Within WC, LiRuIn2 (Fm-3m) (+3% (110) biaxial strain) is found to have a calculated E_g of 0.00 eV.